{"compound": "clean Ru(0001) surface", "system": "reaction HfCp(NMe2)3 → Hf(C5H5)(NMe2)2* + NMe2* (HfCp(NMe2)3 = (cyclopentadienyl)tris(dimethylamido)hafnium) at a full inhibitor layer of methanethiol (bound by MeSH → CH3S* + ½ H2; 6.3 per nm²), cell footprint 1.57 nm², gas pressure set to 10 Pa", "method": "transition-state theory on optB88-vdW//r2SCAN+rVV10", "remark": "not checked against measurements; from a constrained structure, not a true saddle; with estimated vibrations", "log k (base 10, k in s⁻¹) for the surface reaction from the adsorbed state at 250 °C": -28.9}
{"compound": "N on O's site in amorphous In-Ga-Zn oxide (In:Ga:Zn = 2:2:1)", "system": "at an O site originally bonded to Ga at 1.84 Å, Zn at 2.02 Å, In at 2.09 Å", "method": "r2SCAN", "remark": "a learned potential made the glass; not checked against measurements, and a related check on crystals missed; a single hole may be bound too weakly; one site in one model", "defect correlation energy U_eff [eV]": 0.86}
{"compound": "zinc monoxide (ZnO)", "system": "complex of a F-for-O substitution and a Zn-site vacancy, charge -1, atom: Zn with 3 O at 1.93 to 1.95 Å and 1 F at 2.04 Å, 2.0 Å from the defect", "method": "PBEsol ΔSCF on r2SCAN geometries", "remark": "such values missed their lab check, which had only other elements", "Zn 2p XPS chemical shift relative to the defect-free host [eV]": 0.13}
{"compound": "bixbyite diindium trioxide", "space_group": "Ia-3", "system": "Ni-for-In substitution, most stable configuration of each charge state", "method": "HSE06", "remark": "not checked against measurements", "lowest eigenvalue of the elastic dipole tensor in charge state +1, with the Fermi level at the VBM (positive for lattice expansion) [eV]": -14.8, "elastic dipole P_mid (intermediate eigenvalue, positive for outward expansion of the crystal), charge +1, EF = VBM [eV]": -14.8, "largest eigenvalue of the defect force-dipole tensor at charge +1, with the Fermi level at the valence band edge (positive when the defect expands the lattice) [eV]": -10.6}
{"compound": "Au adatom on Pt(111)", "system": "unreacted with the surface", "method": "RPBE", "remark": "the same calculation in r2SCAN+rVV10 missed its lab check", "binding energy relative to the free atom (positive = bound) [eV]": 2.31}
{"compound": "gas-phase reaction GeCl2(PMe3) → GeCl2 + PMe3", "method": "a collision-limit estimate on ωB97M(2)//PBE0-D3(BJ)", "remark": "not checked against measurements", "common logarithm of an upper bound on the high-pressure-limit rate constant in s⁻¹ at 200 °C": 6.5, "common logarithm of an upper bound on the high-pressure-limit rate constant in s⁻¹ at 300 °C": 8.5, "common logarithm of an upper bound on the high-pressure-limit rate constant in s⁻¹ at 400 °C": 9.9}
{"compound": "the gas-phase dissociative ionization e⁻ + SbFBr2 → SbFBr + Br⁺ + 2 e⁻", "method": "PBE0-D3(BJ)//ωB97X-D3(BJ)", "remark": "not checked against measurements", "thermochemical threshold at 0 K [eV]": 14.66}
{"compound": "t-zirconium(IV) oxide", "system": "Re-for-Zr substitution, atoms exchanged with reservoirs of the pure elements", "method": "HSE06", "remark": "a hybrid suits this metal reservoir poorly; not checked against measurements", "formation energy for EF in the middle of the band gap [eV]": 7.38, "energetically most favorable charge state, Fermi level halfway between VBM and CBM [e]": 1, "defect formation energy of the +3 charge state for EF at the valence band edge [eV]": -0.58, "defect formation energy of the +2 charge state for EF at the valence band edge [eV]": 1.69, "defect formation energy of the +1 charge state for EF at the valence band edge [eV]": 4.51, "defect formation energy of the 0 charge state for EF at the valence band edge [eV]": 8.40}
{"compound": "TiO2(101) (anatase, clean surface)", "system": "ordered monolayer of the phosphonic acid C18H39O3P (R-PO(OH)2 → RPO3H* + H*, R = octadecyl, H* on a surface anion)", "method": "rev-vdW-DF2", "remark": "not checked against measurements; a small difference, which magnifies errors", "grafting energy per additional molecule between grafting densities of 2.58 and 3.45 nm⁻² (negative = favourable) [eV]": -3.4}
{"compound": "hydroxylated alpha-phase Al2O3 (0001) with 15.3 × 10¹⁴ bridging OH groups per cm²", "system": "Ta atom (in Cl4Ta; bonded to 4 Cl, and to 3 O of the surface) of the adsorbed product of the step O-H* + TaCl5 → O-TaCl4* + HCl, adsorbed at a surface density of 0.73 × 10¹⁴ per cm²", "method": "PBEsol ΔSCF on r2SCAN+rVV10 geometries", "remark": "not checked against measurements; the product may have lower forms; less sure for a transition metal in a compound", "Ta 4f7/2 core-level shift with respect to Ta bound to 5 Cl atoms in gaseous TaCl5 [eV]": -2.97}
{"compound": "m-HfO2(-111) fluorinated to 18.3 F per nm²", "system": "ligand transfer F* + AlH(CH3)2 → H* + AlF(CH3)2, which hands H to a top Hf atom (originally bonded to 5 F and 3 O), A = 1.31 nm² per surface cell", "method": "RPBE//r2SCAN+rVV10", "remark": "not checked against measurements; the starting site has a lower form; the surface is metastable, as it has a lower form", "reactant adsorption energy before reaction (negative means binding) [eV]": -0.56}
{"compound": "a-In–Ga–Zn–O with cation ratio In:Ga:Zn = 1:3:2", "system": "Ga atom (bonded to 4 O; 3.49 Å from the defect) at interstitial H (charge -1; as H on metal; nearest metals Zn at 1.7 Å, In at 1.8 Å, Ga at 2.8 Å, In at 3.2 Å and Zn at 3.2 Å)", "method": "LAK on r2SCAN geometries", "remark": "such values missed their lab check; a learned potential made the glass; the structure isn't a minimum in HSE06; usually not the lowest form at this charge", "⁷¹Ga QCC (C_Q) [MHz]": 19.6}
{"compound": "gas-phase reaction Hf(CH3)2Cp2 → Hf(CH3)Cp2 + CH3", "method": "a collision-limit estimate on PBE0-D3(BJ) with Lindemann falloff", "remark": "not checked against measurements", "upper-limit log10 k (k in s⁻¹) at 300 °C with 100 Pa of N2 as bath gas": -6.1}
{"compound": "aqueous conversion of [Pb(NH2OH)(H2O)5]²⁺ (distorted pentagonal pyramidal, singlet, ligand bound by 1 O on N, protonated at amine N) to [Pb(NH2OH)(H2O)3]²⁺ (seesaw, singlet, ligand bound by 1 O on N, protonated at amine N)", "system": "balanced by liquid water; ligand, in any protonation state: hydroxylamine", "method": "PBE0-D3(BJ)/SMD//B3LYP-D4 with no outer waters", "remark": "not checked against measurements", "ΔG° at 25 °C [kJ/mol]": -13.6}
{"compound": "elemental silicon (Si)", "system": "Au in an interstitial position, overall spin moment 1 μB when the defect charge is 0, 0 μB when it is -1, metastable arrangement when it is 0", "method": "r2SCAN", "remark": "one charge is never the lowest (negative U); from an extrapolated curve; such values missed their lab check", "E_rel (q = 0, from the q = -1 geometry) [eV]": 0.75, "E_rel (q = -1, from the q = 0 geometry) [eV]": 1.16}
{"compound": "the reactant complex of the gas-phase protolysis MoO2I2 + HCOOH → MoO2(HCOO)I + HI", "system": "singlet", "method": "ωB97M-V//ωB97X-D3(BJ)", "remark": "not checked against measurements", "H − H(separated reactants) at 298 K [kJ/mol]": -45.4}
{"compound": "gaseous NbBr4", "system": "name: niobium tetrabromide", "method": "binary-encounter-Bethe (BEB) theory on Hartree-Fock orbitals with an ωB97M-V threshold", "remark": "not checked against measurements; its ionization threshold is unsure; Hartree-Fock's electronic state may differ from DFT's", "peak electron-impact TICS [Å²]": 18.9, "position of the maximum in the electron ionisation cross-section [eV]": 65}
{"compound": "the gas-phase dissociative ionization e⁻ + C3F3 → CF2C⁺ + CF + 2 e⁻", "system": "parent molecule: trifluoropropargyl radical", "method": "ωB97M-V//ωB97X-D3(BJ)", "remark": "not checked against measurements", "thermochemical threshold at 0 K [eV]": 15.89}
{"compound": "Ir/Cu(111) (single adatom, B step, triangular microfacet)", "method": "r2SCAN+rVV10", "remark": "this method missed its lab check on barriers; the adatom is metastable, as it's lower once it enters or rearranges the surface", "upper-terrace surface diffusion activation energy, hop mechanism [eV]": 0.082, "migration barrier along the step bottom, by hopping [eV]": 0.537, "hopping barrier for interlayer transport down the step, measured from the upper-edge site [eV]": 0.897, "Ehrlich–Schwoebel barrier for hopping (step-descent saddle energy minus terrace saddle energy) [eV]": 0.815, "energy barrier for an adatom at the upper step edge to descend by exchange with a step-edge atom [eV]": 0.042, "ΔEES for the exchange mechanism, ETS(descent) − ETS(terrace) [eV]": -0.041}
{"compound": "reaction Mo(Cp)* → Mo* + (Cp)* on Mo/N-terminated β-Mo2N(001)", "method": "harmonic transition-state theory on r2SCAN+rVV10//rev-vdW-DF2", "remark": "the same calculation in rev-vdW-DF2 missed its lab check on barriers; no saddle, and the path may rise further", "log10 k_fwd (s⁻¹) at 200 °C": 0.9, "log10 k_fwd (s⁻¹) at 300 °C": 3.0, "log10 k_fwd (s⁻¹) at 400 °C": 4.5, "300 °C reverse rate constant per site at unit coverages, log10(k/s⁻¹)": 11.8}
{"compound": "aqueous conversion of [Sc(C2H5NO2)(OH)(H2O)4]²⁺ (pentagonal bipyramidal, singlet, ligand bound by 2 carboxyl O, protonated at amine N) to [Sc(C2H4NO2)(H2O)5]²⁺ (capped trigonal prismatic, singlet, ligand bound by 1 amine N and 1 carboxyl O)", "system": "balanced by liquid water; ligand, in any protonation state: glycinate", "method": "PBE0-D3(BJ)/SMD//B3LYP-D4 with no outer waters", "remark": "not checked against measurements", "ΔG° at 25 °C [kJ/mol]": 4.4}
{"compound": "a-InGaO (In:Ga = 3:1)", "system": "O atom (bonded to 2 In and 1 Ga; 3.58 Å from the defect) at interstitial H (charge -1; as a hydroxyl; nearest metals Ga at 2.4 Å, Ga at 2.5 Å, In at 2.7 Å, Ga at 2.8 Å and In at 3.0 Å)", "method": "LAK on r2SCAN geometries", "remark": "such values missed their lab check; a learned potential made the glass; it may ionize in a larger cell; metals trap two of the electrons, and in HSE06 such forms are almost never as stable as charge +1; includes a lasting rearrangement of the glass", "nuclear quadrupole coupling constant C_Q of ¹⁷O [MHz]": 3.28}
{"compound": "aqueous cleavage of the Ge-O bond of GeH(GeH3)2-OH (a cluster model of germanium) by HF2⁻", "system": "1 M etchant, 3 more waters treated explicitly, associative channel, distinct from the lowest-lying path found", "method": "r2SCAN-D4/SMD//B3LYP-D4", "remark": "this method missed its lab check; rough, as a constrained structure stands in for a saddle", "Δ‡G at 25 °C (greatest increase from the reactants or any preceding local minimum) [kJ/mol]": 53.1}
{"compound": "gas-phase reaction Ga(dmae)3 → Ga(dmae)2 + dmae", "system": "dmae: 2-dimethylaminoethoxo", "method": "PBE0-D3(BJ)", "remark": "not checked against measurements", "enthalpy of bond dissociation at 298 K [kJ/mol]": 372.8, "reaction entropy ΔSr (298 K, 1 bar) [J/(mol K)]": 217}